DFT results

Calculations on Cs2Pb2O3 (I213) with hybrid DFT (HSE06) yield a calculated band gap of 2.51 eV.
With hybrid DFT (HSE06), we obtain for Tl2TeSe4 (Cmcm) a calculated band gap of 0.78 eV.
Calculations on AuAgRb2Te2 (P2/m, No. 10) with hybrid DFT (HSE06) yield a calculated band gap of 1.83 eV.
Calculations on CoLiK2Cl6 (C2/m, No. 12) with hybrid DFT (HSE06) yield a calculated band gap of 3.33 eV.